{"formula": "H in an interstitial site of the Σ3 (112)[1-10] symmetric tilt boundary of CsCl-type NiAl", "case": "with 4.98 solute atoms per square nanometre", "xc": "LAK + Landauer transport", "remark": "the same calculation in r2SCAN missed its lab check on pure metals' clean boundaries", "Δγ_GB (specific resistance change from the clean GB) [fΩ m²]": 0.057, "specific resistance [fΩ m²]": 0.363, "1 − T̄ (T̄ = mean electron transmission probability) [%]": 27.5, "G/A (Landauer) [×10¹⁵ S/m²]": 0.7579}